{"formula": "gas-phase reaction Al(CH2CHCH2)(CH3)2 → Al(CH3) + CH3CH2CHCH2", "xc": "rev-vdW-DF2//PBE0-D3(BJ)", "remark": "the same calculation in ωB97M-V missed its lab check on main-group barriers", "single-step activation enthalpy at 298 K [kJ mol⁻¹]": 224.4}
{"formula": "P-doped silica glass (PSG, atomic P/Si = 1/8, Si32P4O74 supercell)", "case": "reaction P-O + HCl → P-Cl + H-O of one molecule with one P-O bond, at the bond with the most stable TS found", "xc": "r2SCAN+rVV10", "remark": "barely checked against measurements; the glass is a bond-switching model; probably about 0.2 eV too low, to judge by coupled cluster on molecules; a higher saddle may lie on the way", "transition-state energy above the molecule's lowest state beside the bond [eV]": 1.52}
{"formula": "amorphous InGaZnO4 with 6.9×10¹⁴ OH/cm²", "case": "reaction O-Ga(NMe2)2* + H2O → O-Ga(NMe2)(OH)* + HNMe2 (co-reactant's ligand exchange; following O-H* + Ga(NMe2)3 → O-Ga(NMe2)2* + HNMe2; the grafted Ga is bonded to one O and one OH of the surface), cell cross-section 1.16 nm² parallel to the surface", "xc": "r2SCAN+rVV10", "remark": "one patch of a glass that a learned potential made", "net Bader charge of the reacting Ga atom at the saddle point [e]": 1.85, "net Bader charge of the reacting N atom at the saddle point [e]": -1.22, "net Bader charge of the reacting O atom at the saddle point [e]": -1.23, "net Bader charge of the reacting H atom at the saddle point [e]": 0.56}
{"formula": "the second transition state in the aqueous cleavage of the Ge-Si bond of Ge(OSiH3)2(SiH3)-SiH3 (a cluster model of SiGe under its native oxide) by HF", "case": "3 further explicit waters, etchant at 1 mol/L, associative path; at this point: Ge-Si breaks and H transfer", "xc": "B3LYP-D4/C-PCM", "Ge–Si(leaving group) distance [Å]": 3.271, "unsigned wavenumber of the imaginary mode [cm-1]": 63}